DFT results

With r2SCAN+rVV10, we obtain for adsorbed (CH3)3In on a bare InAs(110) surface (coverage 0.64 per nm², intact) (remark: partly dissociated, with a bond stretched by over 18%; at best metastable, as a reacted form is lower in r2SCAN+rVV10) a shortest adsorbate–surface In–As distance of 2.69 Å, a shortest adsorbate–surface C–In distance of 2.25 Å and a largest Δr(In–C) upon adsorption of 0.489 Å.